[RPBE ΔSCF on r2SCAN+rVV10 geometries] Ru(0001)-(2×2) with 0.25 ML of O in hcp sites, surface Ru atom (bonded to O and 9 Ru, and to Zn of the adsorbate; 1.1 Å below the adsorbate-free surface's top heavy atom; one of 3 alike) beside the adsorbed product of the step ZnEt2 → ZnEt* + Et*, coverage 0.99 per nm² (remark: its lab check passed, but had no case like this; the product may have lower forms): Ru 3d5/2 binding energy (referenced to the Fermi level, calibrated to one measured line) = 280.00 eV, ΔBE(Ru 3d5/2) vs. the substrate peak = 0.01 eV